First-principles data

formula	system	method	remark	result
a-HfO2 with a surface OH coverage of 6.7 per nm²	reaction C6H6N* + H2 → aniline + H* at a full inhibitor layer of aniline (bound by aniline + OH* → C6H6N* + H2O; 4.2 per nm²), supercell area 1.19 nm², p_gas = 10 Pa	transition-state theory on rev-vdW-DF2//r2SCAN+rVV10	r2SCAN+rVV10 missed its lab check on layers' densities and losses; a lower path may exist; one patch of a glass that a learned potential made	Arrhenius activation energy of the reaction from the adsorbed state (250 °C) 0.97 eV; log10 of the rate constant of the reaction from the adsorbed state in s⁻¹ (250 °C) 2.4; log10 of the reverse rate constant in s⁻¹ (250 °C) 12.9; log10 of the reaction probability per collision (250 °C) -12.9
clean (100)-oriented TiN surface	reaction [C4H9S]* + Mo(C6H6)2 → [C4H9S]Mo(C6H6)* + C6H6 at a full inhibitor layer of butanethiol (bound by BuSH → C4H9S* + ½ H2; 5.6 per nm²), supercell area 1.78 nm², p_gas = 10 Pa	transition-state theory on r2SCAN+rVV10	not checked against measurements; from a constrained structure, not a true saddle; its electronic state is in doubt; the reference layer relaxed to a lower form; with estimated vibrations	Arrhenius activation energy of the reaction from the adsorbed state (250 °C) 5.51 eV; log10 of the prefactor of the reaction from the adsorbed state in s⁻¹ (250 °C) 12.7; log10 of the rate constant of the reaction from the adsorbed state in s⁻¹ (250 °C) -40.4
methylated amorphous SiO2 (a model of SiOCH), with 2.8 Si-CH3 and 1.4 OH per nm²	reaction O-H* + TiBr4 → O-TiBr3* + HBr, 1.45 nm² cell, gas at 10 Pa	transition-state theory on r2SCAN+rVV10	this method missed its lab check on sticking probabilities; one patch of a glass that a learned potential made; the slab may have a lower form	Arrhenius activation energy of the reaction from the adsorbed state (250 °C) 0.39 eV; log10 of the prefactor of the reaction from the adsorbed state in s⁻¹ (250 °C) 12.9; log10 of the rate constant of the reaction from the adsorbed state in s⁻¹ (250 °C) 9.1; log10 of the reverse rate constant in s⁻¹ (250 °C) 7.1; log10 of the reaction probability per collision (250 °C) -4.0
wurtzite CoO(0001) with 5.7 bridging OH per nm² (a model of native cobalt oxide)	reaction O-H* + Hf(NMe2)4 → O-Hf(NMe2)3* + HNMe2 (Hf(NMe2)4 = tetrakis(dimethylamido)hafnium) at a full inhibitor layer of butanethiol (bound by BuSH + OH* → C4H9S* + H2O; 5.7 per nm²), less one molecule per cell,, supercell area 1.40 nm², p_gas = 10 Pa	transition-state theory on r2SCAN+rVV10	not checked against measurements; from a constrained structure, not a true saddle; with estimated vibrations	Arrhenius activation energy of the reaction from the adsorbed state (250 °C) 3.44 eV; log10 of the prefactor of the reaction from the adsorbed state in s⁻¹ (250 °C) 9.9; log10 of the rate constant of the reaction from the adsorbed state in s⁻¹ (250 °C) -23.2; log10 of the reaction probability per collision (250 °C) -37.9